Calculated properties

Within r2SCAN on r2SCAN+rVV10 geometries, intact adsorbed HfCp(NMe2)3 on surface-hydroxylated anatase TiO2(001) (4.7 OH_t/nm²) (coverage 0.78 per nm²) (remark: the real surface's full reconstruction is left out; at best metastable, as a reacted form is lower) is found to have a ΔVL on adsorption with respect to the adsorbate-free substrate of -1.11 eV.
Within r2SCAN on r2SCAN+rVV10 geometries, the adsorbed product of the step O-H* + ZnEt2 → O-ZnEt* + C2H6 on Si0.5Ge0.5(100) with Si–OH and Ge–H on every dimer, alternating sides along the dimer row (coverage 0.82 per nm²) (remark: one random arrangement of the alloy; the product may have lower forms) is found to have a ΔVL on adsorption with respect to the adsorbate-free substrate of -0.21 eV.
Intact adsorbed benzotriazole on β-Si3N4(0001) slab terminated by 6.0 NH2 and 6.0 NH per square nanometer of surface (coverage 0.67 per nm²) was studied in r2SCAN on r2SCAN+rVV10 geometries, where its ΔVL on adsorption with respect to the adsorbate-free substrate equals 0.61 eV.
Within r2SCAN on r2SCAN+rVV10 geometries, intact adsorbed N2H4 on hydroxylated monoclinic ZrO2(-111) surface (4.5 bridging OH/nm²) (coverage 0.75 per nm²) is found to have a ΔVL on adsorption with respect to the adsorbate-free substrate of -0.44 eV.
Within r2SCAN on r2SCAN+rVV10 geometries, intact adsorbed AlMe3 on fluorinated (-111) surface of monoclinic HfO2 with 18.3 F atoms per nm² (coverage 0.76 per nm²) (remark: the surface is metastable, as it has a lower form; partly dissociated, with a bond stretched by over 18%; at best metastable, as a reacted form is lower; a bond of the surface opens) is found to have a ΔVL on adsorption with respect to the adsorbate-free substrate of -0.55 eV.
Within r2SCAN on r2SCAN+rVV10 geometries, reacted SF6 (split into F4S (with no bond to the surface) and 2 × F (on Si)) on (NH2 + H)/Si(100)-(2×1) (one pair per dimer, all NH2 on one side of the row) (coverage 0.85 per nm²) (remark: other products may be lower) is found to have a ΔVL on adsorption with respect to the adsorbate-free substrate of 0.59 eV.
Intact adsorbed pyridine on (2×1)-reconstructed bare diamond(100) surface with unbuckled dimers (coverage 0.99 per nm²) was studied in r2SCAN on r2SCAN+rVV10 geometries, where its ΔVL on adsorption with respect to the adsorbate-free substrate equals -0.51 eV.
The adsorbed product of the step MoO2Cl* → MoO2* + Cl* (earlier: MoO2Cl2 dissociates at its bond to Cl) on Ge(100)-p(2×2) (clean, buckled dimers) (coverage 0.78 per nm²) was studied in r2SCAN on r2SCAN+rVV10 geometries (remark: the product may have lower forms), where its ΔVL on adsorption with respect to the adsorbate-free substrate equals 0.61 eV.
Within r2SCAN on r2SCAN+rVV10 geometries, the adsorbed product of the step O-H* + O-AlMe(OiPr)* → (O)2Al(OiPr)* + CH4 (earlier: AlMe2(OiPr) monomer binds at O-H and loses Me as CH4) on hydroxylated α-Al2O3(0001) slab carrying 15.3 bridging OH groups per square nanometer of surface (coverage 0.73 per nm²) (remark: the product may have lower forms) is found to have a ΔVL on adsorption with respect to the adsorbate-free substrate of 0.58 eV.
Within r2SCAN on r2SCAN+rVV10 geometries, reacted SiHMe3 (split into C2H7Si (on N) and CH3 (on Ga)) on clean (10-10)-oriented GaN surface (coverage 1.01 per nm²) (remark: other products may be lower) is found to have a ΔVL on adsorption with respect to the adsorbate-free substrate of -0.57 eV.
The adsorbed product of the step O-H* + O-GaMe2* → (O)2GaMe* + CH4 (earlier: GaMe3 binds at O-H and loses Me as CH4) on (0001) face of wurtzite-structure ZnO after hydroxylation, carrying 5.6 OH bridges per nm² (coverage 0.92 per nm²) was studied in r2SCAN on r2SCAN+rVV10 geometries (remark: the slab has an unscreened polarization field; the product may have lower forms), where its ΔVL on adsorption with respect to the adsorbate-free substrate equals 0.98 eV.
Intact adsorbed acetylacetone (enol) on pristine β-Ga2O3(010) (coverage 0.73 per nm²) was studied in r2SCAN on r2SCAN+rVV10 geometries (remark: the surface is metastable, as it has a lower form; at best metastable, as a reacted form is lower; a bond of the surface opens), where its ΔVL on adsorption with respect to the adsorbate-free substrate equals -0.46 eV.